With r2SCAN+rVV10, we obtain for BaPd2Sn (Pmmn) a K_0 of 56 GPa. Calculations on Na₃BN₂ (P2₁/c) with DFT-r2SCAN yield a formation energy of -0.65 eV atom⁻¹.